Computed values

Sc3Ru3Ge2Si [P-62m] by DFT-PBEsol -> elastic stiffness coefficient c33 215.8 GPa, elastic stiffness coefficient c44 118.6 GPa, νH 0.254, speed of sound (longitudinal, polycrystalline) 6.348 km/s, shear sound speed (polycrystalline) 3.647 km/s, elastic Debye temperature θD 484.3 K